Simulation summary

BaInGaH (space group P3m1) was studied in r2SCAN, where its magnetic moment per atom equals 0.00 μ_B/atom.

RuTh₂Si₃ (space group Imm2) was studied in r2SCAN+rVV10, where its magnetic moment per atom equals 0.00 μ_B/atom.